| formula | symmetry | functional | remark | result |
|---|---|---|---|---|
| Ca3Au9Sn2 | Immm | r2SCAN | - | L* value 86; CIELAB a* (+ red, − green) 0.00; CIE b* 5; chroma in the CIE L*a*b* colour space 5 |
| orthorhombic Co4Sb3As | Pmm2, no. 25 | r2SCAN | - | net magnetization 0.00 Bohr magnetons per atom |
| triclinic C16H14BrCuN2O | P-1, no. 2 | r2SCAN+rVV10 | - | formation enthalpy -0.09 eV atom⁻¹ |
| Sr6AlIr2O12 | C2/m | r2SCAN | - | Al 3p orbital occupancy per atom 0.6; band center ε_3p − E_F of occupied Al states -5.24 eV; Ir 5d orbital occupancy per atom 6.5; band center ε_5d − E_F of occupied Ir states -4.50 eV; O 2p orbital occupancy per atom 5.2; band center ε_2p − E_F of occupied O states -3.64 eV |
| monoclinic C3H6AuIN2S | P21/c, no. 14 | r2SCAN+rVV10 | - | shear elastic modulus 6.6 GPa; E 17.2 GPa; Poisson's ratio 0.30; crystallographic density D_x 3.94 g cm⁻³; bulk modulus B 14.4 GPa; universal anisotropy 2.1 |
| Na2Mg(SeO4)2·2H2O | P-1 | r2SCAN | - | effective mass of holes in a direction inclined at 15° to [10−1] 4.0 mₑ; m_h* (19° from b) 9.1 mₑ; effective mass of holes in a direction inclined at 4° to [111] 13 mₑ |
| BaMg2AgGe | I4mm | r2SCAN | - | reflectance at 450 nm 54 %; reflectance at 550 nm 59 %; reflectance at 633 nm 52 %; reflectance at 650 nm 51 % |
| Ti5C4O | Immm | r2SCAN | metallic, and in good metals electrons carry most of the heat | bulk-to-shear modulus ratio 1.33; longitudinal wave velocity 10.1 km s⁻¹; transverse speed of sound 6.19 km s⁻¹; Debye sound velocity v_D 6.83 km s⁻¹; Debye temp. 942 K; κ_L,min 2.7 W/mK |
| triclinic CoNi7Si8 | P-1, no. 2 | r2SCAN | - | single-crystal elastic constant C11 339 GPa; single-crystal elastic constant C12 44.5 GPa; single-crystal elastic constant C13 168 GPa; single-crystal elastic constant C22 341 GPa; single-crystal elastic constant C23 170 GPa; single-crystal elastic constant C33 234 GPa |
| cubic AuCr2Te4 | Fd-3m, no. 227 | r2SCAN+rVV10 | - | saturation magnetization 0.36 T; DOS spin polarization at E_F 25 % |
| Tutton salt K2Ni(SeO4)2·6H2O | - | HSE06 | - | max abs(m) in Ni atomic spheres 1.74 μB |
| BaRh2Ga | R-3m | r2SCAN | - | bare intraband plasma frequency ħω_p 3.82 eV; lowest bare plasma energy over all polarisations 1.69 eV; position of the lowest plasmon resonance 10.17 eV; percentage of solar radiation absorbed by an opaque slab 48 %; light transmittance τ_v of a 10 nm layer 34 %; hyperbolic bandwidth 0.16 eV |
| tetragonal Pd15Cu4Au | P4/mmm, no. 123 | r2SCAN | - | Pd 4d contribution to N(E_F) in states per eV per Pd atom 1.28; Cu 3d contribution to N(E_F) in states per eV per Cu atom 0.15; Au 5d contribution to N(E_F) in states per eV per Au atom 0.22 |
| monoclinic Sr3IrIn3 | C2/m, no. 12 | r2SCAN | - | average Bader charge of Sr 1.32 e; average Bader charge of Ir -1.66 e; average Bader charge of In -0.76 e |
| orthorhombic Y5RhPd2 | Pbam, no. 55 | r2SCAN | - | mean Y Bader volume 18.1 Å3; mean Rh Bader volume 36.7 Å3; mean Pd Bader volume 36.0 Å3 |
| rhombohedral K6CuF12 | R-3, no. 148 | r2SCAN | - | K 3p orbital occupancy per atom 6.0; occupied K 3p band center relative to the valence band maximum -10.28 eV; Cu 3d orbital occupancy per atom 8.7; occupied Cu 3d band center relative to the valence band maximum -2.89 eV; F 2p orbital occupancy per atom 5.6; occupied F 2p band center relative to the valence band maximum -1.94 eV |